| Compound | Symmetry | Case | Functional | Remark | Energy of formation [eV] |
|---|---|---|---|---|---|
| Mg3Pd4In2 | P-3m1 | neutral palladium-on-indium antisite, 36-atom cell, μi = μi(pure element) | r²SCAN+rVV10 | - | 0.6 |
| MgZrNb2O8 | C2 | neutral magnesium-on-niobium antisite (site 1 of 2), 24-atom cell, μi = μi(pure element) | GGA-PBEsol | - | 7.8 |
| TiSn2Pt2Se10 | - | neutral missing selenium atom (next to 1 Pt and 2 Sn) in a sheet, 30-atom cell, μi = μi(pure element) | HSE06 hybrid DFT | doubtful: it includes the strain energy of another functional's geometry | 2.0 |
| SrCaNI | P63mc | neutral missing iodine atom, 32-atom cell, μi = μi(pure element) | PBEsol+D3(BJ) | doubtful: it includes the strain energy of another functional's geometry | 4.2 |
| Ir2Zn2B | P4/mbm | neutral Zn vacancy, 40-atom cell, from the pure elements | HSE06 hybrid DFT | doubtful: it includes the strain energy of another functional's geometry | 1.5 |
| V5Ru6Si | Cmmm | neutral missing vanadium atom (next to 8 Ru), 36-atom cell, μi = μi(pure element) | HSE06 hybrid DFT | doubtful: it includes the strain energy of another functional's geometry | 1.4 |
| La2Pd4Zn3In | P-4m2 | neutral missing palladium atom (site 2 of 3), 30-atom cell, μi = μi(pure element) | GGA-PBEsol | - | 1.5 |
| TiTaCo4Pt2 | Pmm2 | neutral missing cobalt atom (site 4 of 4), 32-atom cell, μi = μi(pure element) | r2SCAN meta-GGA | doubtful | 1.5 |
| Hg2Zn5S4Se3 | Cm | neutral mercury-on-sulfur antisite (site 1 of 4), 42-atom cell, μi = μi(pure element) | N12 | doubtful: it includes the strain energy of another functional's geometry | 4.1 |
| CaCuO2 | Cmmm | neutral missing copper atom (4-fold site), 32-atom cell, μi = μi(pure element) | r2SCAN meta-GGA | doubtful | -0.1 |
| Cd3Zn3S4Te2 | P3m1 | neutral missing sulfur atom (site 2 of 4), 36-atom cell, μi = μi(pure element) | r2SCAN meta-GGA | - | 3.4 |
| Y3ScO6 | Cmc21 | neutral scandium-on-yttrium antisite (6-fold site), 40-atom cell, μi = μi(pure element) | r2SCAN meta-GGA | - | 0.3 |
| Ag2CuAlSe4 | I-4 | neutral selenium-on-silver antisite (site 1 of 2), 32-atom cell, μi = μi(pure element) | MACE-MPA-0 (machine-learned potential) | - | 0.7 |
| Cd4Sn5GeO16 | P-1 | neutral tin interstitial, 26-atom cell, μi = μi(pure element) | optPBE-vdW | doubtful: it includes the strain energy of another functional's geometry | 0.3 |
| trititanium aluminide (Ti3Al) | P63/mmc | neutral aluminum-on-titanium antisite, in the aluminum-rich limit, using a cell of 24 atoms | TPSS | doubtful: it includes the strain energy of another functional's geometry | -0.6 |
| RhSi2 | Cmce | neutral missing rhodium atom, in the silicon-rich limit, using a cell of 48 atoms | r²SCAN+D3(BJ) | doubtful | 1.6 |
| TiSi2NbC4 | P3m1 | neutral missing carbon atom (next to 3 Si and 1 Ti), 32-atom cell, μi = μi(pure element) | PET-MAD-S 1.6 (machine-learned potential) | - | 2.5 |
| Be12Nb | I4/mmm | neutral Be vacancy (10-fold site), 52-atom cell, Nb-rich | GGA-PBEsol | - | 1.7 |
| CdZn3S3Se | Amm2 | neutral lithium in an interstitial position, 32-atom cell, μi = μi(pure element) | DFT-LDA | doubtful: it includes the strain energy of another functional's geometry | 0.2 |
| EuCuSb | P63/mmc | neutral Cu-on-Sb antisite, 24-atom cell, from the pure elements | MACE-MPA-0 (machine-learned potential) | - | 2.4 |
| LaCoNi | P-6m2 | neutral hydrogen in an interstitial position, 24-atom cell, μi = μi(pure element) | HSE06 hybrid DFT | doubtful: it includes the strain energy of another functional's geometry | -0.4 |
| IrCuIn4 | Fmmm | neutral indium-on-iridium antisite, 24-atom cell, μi = μi(pure element) | MACE-MPA-0 (machine-learned potential) | - | 1.5 |
| Y4As3Te | Pmmm | neutral missing yttrium atom (site 2 of 3), 32-atom cell, μi = μi(pure element) | DFT-LDA | doubtful: it includes the strain energy of another functional's geometry | 4.2 |
| HfZr6In | P4/mmm | neutral indium interstitial, 32-atom cell, μi = μi(pure element) | r2SCAN meta-GGA | - | 2.2 |